First-principles data

ZnBeTe2 (P-4m2); r2SCAN and r2SCAN+rVV10; refractive indices for light polarised (across c): 2.707; refractive indices for light polarised (along c): 2.723
molybdenum dibromide dioxide (MoO2Br2) (#9); r2SCAN; refractive indices for light polarised (along b): 2.172; refractive indices for light polarised (at θ = 13° from z and φ = 180° from x): 2.306; refractive indices for light polarised (at θ = 77° from z and φ = 0° from x): 2.436